compound  space group  case  functional  remark  total spin magnetic moment of the cell [Bohr magnetons]  maximum site-projected spin moment [Bohr magnetons]
HgCdS₂  No. 160  P_S center (next to 3 Cd and 1 Hg), substituted fraction x = 1/14  r2SCAN  doubtful  0.249  0.044
Na₃AsSe₃  No. 198  Si_As center, substituted fraction x = 1/4  r²SCAN+rVV10  -  1  0.214
GaAlO₃  No. 155  V_Al⁰ center, 40-atom simulation cell  PBEsol  -  3  0.323
WMoO4  P-6m2  Cl substituting for O (next to 3 W), 25% Cl  PBE  doubtful  0.112  0.093
SnGe₃Si₂N₈  No. 6  B_Ge center (site 1 of 3), substituted fraction x = 1/6  r²SCAN+D3(BJ)  doubtful  0.417  0.124
Ge₃Si  No. 8  V_Si⁰ center (site 1 of 3), 36-atom simulation cell  LDA  doubtful  0.242  0.033
ReO3-type aluminum trifluoride  -  V_F⁰ center, 32-atom simulation cell  LDA  -  1  0.098
Al₃Ga₃As₅Sb  No. 156  Alᵢ⁰ center, 36-atom simulation cell  PBE  doubtful  0.191  0.007
SnGeSiN₄  No. 9  In_Sn center, substituted fraction x = 1/4  PBE  -  0.996  0.069
Rb2KAlF6  Fm-3m  Hg substituting for K, 1 in 4  r²SCAN+D3(BJ)  -  1  0.502
GaAl5N6  R3  Ge substituting for Ga, 1 in 4  PBEsol  -  0.926  0.156
SnHfSi₂O₈  No. 119  V_Si⁰ center (site 2 of 2), 36-atom simulation cell  PBE  -  4  0.661
W₄S₃Se₅  No. 156  Ta_W center (site 4 of 4), substituted fraction x = 1/12  PBE+D3(BJ)  doubtful  0.099  0.018
GaScO₃  No. 161  V_Sc⁰ center, 40-atom simulation cell  PBEsol  -  3  0.420
HfMg₄N₄  No. 215  C_N center, substituted fraction x = 1/16  revTPSS  -  1  0.310
Ti₂Si₃C₅  No. 156  Nb_Ti center (site 1 of 2), doped with 25% niobium  LDA  doubtful  0.496  0.236
Zn2SSe  P63mc  Ga substituting for Zn (next to 1 S and 3 Se), 1 in 16  r2SCAN  doubtful: the moment doesn't fit the electron count, so bands are partly filled on this k-mesh  0.668  0.189
Ge₃Si₃N₈  No. 9  V_N⁰ center (site 2 of 8), 28-atom simulation cell  LDA  -  1  0.435
LiF  I4/mmm  neutral H interstitial, under +0.5% of biaxial strain in the (001) plane, 32-atom cell  WC  -  1  0.237
3C-silicon carbide  -  P_C center, doped with 6.25% phosphorus  PBEsol  doubtful  0.013  0.000
GeSi5N8  I-4  neutral N vacancy (next to 1 Ge and 2 Si), 28-atom cell  PBEsol  -  1  0.316
Zr₃GeO₈  No. 121  Ta_Zr center (4-fold site), substituted fraction x = 1/6  WC  -  1  0.555
Mo₂Se₃Te  No. 156  Sb_Te center, substituted fraction x = 1/4  LDA  doubtful  0.007  0.001
LaAlO₃ (lanthanum aluminum oxide)  No. 74  Ca_La center, doped with 25% calcium  PBEsol  doubtful  0.129  0.014